Crystal	Space group	System	Method	Remark	Result
SrMnNiAs₂	I4̄m2, no. 119	-	SevenNet-l3i5 (machine-learned potential)	-	volume 19 Å³/atom
RaWF₆(112̄0) surface	R3̄m, no. 166	11.4 Å film	HSE06	doubtful: the result may owe much to the strain of another method's geometry	calculated smallest direct gap 0.569 eV